First-principles data

Task: estimate the HSE06 result for a neutral Se vacancy (site 4 of 6) in Ag2In2SiSe6 (Cc) (44-atom cell) (remark: doubtful: the result may have an error that comes from the set-up or the analysis).
Answer: mean outward shift of the defect site's first shell of neighbours -0.261 Å

Task: estimate the r2SCAN result for the (100) facet of Ag1 F6 Ga1 Rb1 (C2, monoclinic) (11.5 Å slab) (remark: doubtful: it includes the strain energy of another functional's geometry).
Answer: surface energy 0.31 J/m²

Task: estimate the optB88-vdW result for a neutral Pt vacancy (site 4 of 4) in ZrTi2Pt9 (P4/mmm) (24-atom cell) (remark: doubtful: the average over energy may be far from the value at the Fermi level itself, and can even change the other way).
Answer: density of states within about 0.4 eV of the Fermi level 0.604 states/eV per atom

Task: estimate the PBEsol result for neutral V(La) in inverse perovskite La3InN (40-atom host supercell, chemical potentials taken from the elemental phases) (remark: doubtful).
Answer: formation energy 2.39 eV

Task: estimate the rVV10 result for Cl(Se) (site 7 of 8) in Hf1 Se8 Ti1 Zr2 (P3m1, trigonal) (1-in-32 replacement).
Answer: substitution energy -0.67 eV

Q: What does PBEsol give for Cd(Ga) (site 2 of 5) in Ga7 Pd1 Y2 (P-4m2, tetragonal) (1-in-28 replacement)?
A: The substitution energy is 0.07 eV.

Task: estimate the r2SCAN result for B(N) (site 1 of 2) in C3 N4 Zr7 (C2/m, monoclinic) (1-in-12 replacement).
Answer: lattice constant a 5.706 Å, lattice constant b 3.294 Å, lattice constant c 18.90 Å, mean distance from the doped site to its 6 nearest neighbours 2.362 Å and change in volume per atom 0.926 %

Q: What does vdW-DF-C09 give for Ni(Au) in purple plague (AuAl2) (Fm-3m, cubic) (1-in-8 replacement) (remark: doubtful: it includes the strain energy of another functional's geometry)?
A: The substitution energy is -0.21 eV.

Q: What does PBEsol+DMFT give for neutral V(O) (next to 2 Fe) in Fe3 Li1 O12 Sr4 (Im-3m, cubic) (supercell size: 40 atoms)?
A: The largest lasting moment of a d shell in the paramagnet is 3.286 μB and the largest instantaneous moment of a d shell is 3.497 μB.

Task: estimate the r2SCAN result for Lu substituting for Pb (3-fold site) in Pb3O4 (P42/mbc) (1 in 12).
Answer: substitution energy -3.82 eV

Task: estimate the r2SCAN result for the (101) facet of B2 Mo2 V1 (P4/mbm, tetragonal) (9.6 Å slab).
Answer: mean distance to the nearest neighbour 2.103 Å, distance between the film's outermost nuclei 8.841 Å and shortest distance between two atoms 1.771 Å

Q: What does HSE06 give for Bi(Te) (site 1 of 2) in S3 Se3 Te2 Zn8 (P3m1, trigonal) (1-in-6 replacement) (remark: doubtful: it includes the strain energy of another functional's geometry)?
A: The substitution energy is 2.13 eV.

Task: estimate the r2SCAN+rVV10 result for Br1 Cl1 O2 Pb2 Sr1 (P-1, triclinic).
Answer: mean distance from Br to its 2 nearest neighbours 3.011 Å

Task: estimate the evGW0@r2SCAN result for P(As) in Al2 As1 Ga2 Sb3 (C2, monoclinic) (1-in-4 replacement).
Answer: calculated widest gap near the Fermi level 1.245 eV and calculated gap between filled and empty levels 1.245 eV

Task: estimate the LDA+U result for Pa(U) in O4 U1 Y1 (I4_1/amd, tetragonal) (1-in-4 replacement) (remark: doubtful).
Answer: density of states within about 0.4 eV of the Fermi level 0.007 states/eV per atom

Q: What does SOGGA11 give for Eu2 I2 O1 (Ibam, orthorhombic) (remark: doubtful)?
A: The largest spin moment on one atom is 6.576 μB.

Task: estimate the HSE06 result for the (100) facet of Cu5 In1 (Cmmm, orthorhombic) (7.6 Å slab).
Answer: work function 4.33 eV

Q: What does WC give for Cd substituting for In (next to 2 Ga and 10 In) in In6Ga (C2/m) (1 in 24)?
A: The density of states within about 0.4 eV of the Fermi level is 0.403 states/eV per atom.

Task: estimate the MGGAC result for a (110) film of Ir2Co (about 9 Å thick ({100} on the underlying cubic axes)).
Answer: magnetic moment 0.88 μB per atom

Task: estimate the PBEsol result for Sc3Pd2Al2Ga2 (Pm).
Answer: volume 17.3 Å³ per atom

Q: What does optB88-vdW give for Al1 As6 In6 Sb1 (R3m, rhombohedral) (remark: doubtful: it includes the strain energy of another functional's geometry)?
A: The formation energy is -0.20 eV per atom.

Q: What does HSE06 give for the (001) facet of strontium molybdate (SrMoO4) (P2_1/c, monoclinic) (3.5 Å slab)?
A: The electron affinity is 2.25 eV.

Task: estimate the r2SCAN+D3(BJ)-ATM result for the (001) facet of Al1 Cu2 (I4_1/amd, tetragonal) (11.1 Å slab).
Answer: density of states within about 0.2 eV of the Fermi level 0.258 states/eV per atom

Task: estimate the r2SCAN result for W(Zr) in ordered Hf0.5Zr0.5Al2 (F-43m, cubic) (1-in-4 replacement).
Answer: substitution energy 2.34 eV

Task: estimate the HSE06 result for Hf(Mg) in layered hexagonal MgMoN2 (1-in-8 replacement).
Answer: calculated widest gap near the Fermi level 0.927 eV and calculated gap between filled and empty levels 0.000 eV

Task: estimate the SevenNet-l3i5 (machine-learned potential) result for neutral V(Hf) in Fe4 Hf1 Ta1 (F-43m, cubic) (24-atom host supercell, chemical potentials taken from the elemental phases).
Answer: formation energy 3.13 eV

Task: estimate the optB86b-vdW result for the (101) facet of In1 Ru2 Y3 (P4/mmm, tetragonal) (9.8 Å slab).
Answer: work function 3.76 eV

Q: What does TM give for Bi(Hf) in ordered Hf0.2Ti0.8N (I4/mmm, tetragonal) (1-in-5 replacement)?
A: The density of states within about 0.4 eV of the Fermi level is 0.424 states/eV per atom.

Task: estimate the EV93 result for Bi2 Co1 Hf3 Sc1 Zr2 (Ama2, orthorhombic).
Answer: density of states within about 0.4 eV of the Fermi level 0.876 states/eV per atom

Task: estimate the MACE-MPA-0 (machine-learned potential) result for Rh(In) in indium monosulfide (InS) (Pnnm, orthorhombic) (1-in-16 replacement).
Answer: substitution energy 1.17 eV

Task: estimate the PBEsol result for Cr1 V3 W1 (C2/m, monoclinic).
Answer: elastic Debye temperature 366.7 K

Q: What does PET-MAD-S 1.6 (machine-learned potential) give for ordered CdS0.75Te0.25 (Cm, monoclinic)?
A: The volume is 27.5 Å³ per atom.